{"formula": "substitutional P at the C dangling-bond site (three Si neighbours) near the interface between Al2O3 and 4H-SiC(0001)", "case": "at a depth of 1.1 Å in 4H-SiC, measured from interface 2 between its C face (000-1) and Al2O3", "xc": "DFT-r2SCAN", "remark": "one site in one model; not checked against measurements", "passivation reaction energy (negative if exothermic) exchanging atoms with black P and graphite (Fermi level at mid-gap of 4H-SiC) [eV]": -0.25}